Compound; Space group; System; observed; Theory; Remark; Bulk modulus K [GPa]
Ca2 O4 Pt1; Cmmm; -; -; WC; -; 110
AsSeBr; P63mc; -; -; rev-vdW-DF2; -; 28
BaYSe2Cl; P4/mmm; -; -; HSE06; -; 48
Co3 Fe1 Pd3; Imm2; -; -; MACE-MPA-0 (machine-learned potential); -; 164
Pb4 Pd3; R-3m; -; -; PET-MAD-S 1.6 (machine-learned potential); -; 73
Co3 Nb1 Si5; I-4m2; -; -; r2SCAN; -; 193
WCd6; Fm-3m; -; -; r2SCAN; -; 88
Se; P21; -; Se (P3121): bulk modulus = 8.3 GPa (298 K); rev-vdW-DF2; -; 15
Al1 As3 In4 Sb2; R3m; -; -; MACE-MPA-0 (machine-learned potential); -; 48
MnBeSe2; I-42d; -; -; PET-OMat-S (machine-learned potential); not the ground state; 62
Pt5PbP; P4/mmm; -; -; GAM; -; 163
Ge1 Lu2 Se1; R-3m; in the Lu2SiSe lattice; -; HSE06; -; 74
C1 Ga2 Sr4; I41/amd; -; -; SevenNet-l3i5 (machine-learned potential); -; 33
Cd2 Pb2 S3 Se1; P4/mmm; -; -; MACE-MPA-0 (machine-learned potential); -; 52
Co2 Mo1 Ti3; P-3m1; -; -; PET-OMat-S (machine-learned potential); -; 170
Cu1 Gd1 O2; R-3m; -; -; PBEsol; -; 123
ordered Ir2Si0.5Ge0.5; Pmn21; in the Co4SiGe lattice; -; SevenNet-0 (machine-learned potential); -; 571
Pb1 S3 Sn1; Pm-3m; at p = 12 GPa; -; PBEsol; -; 115
ordered OsAl1.5Ga0.5; C2; -; -; PBEsol; -; 203
Al1 Pt4 Zn3; I4/mmm; -; -; r2SCAN; -; 200
Ce1 F8 K2 Lu1; P4/mmm; -; -; SevenNet-0 (machine-learned potential); -; 52
Se4 Sn1 Ta2; Imm2; -; -; SevenNet-0 (machine-learned potential); -; 53
Pd1 Sn3 Sr1; I4mm; -; -; PET-OMat-S (machine-learned potential); -; 55
C4 Ga1 Li1 N4; P-43m; -; -; PET-OMAD-S+D3(BJ) (machine-learned potential); -; 31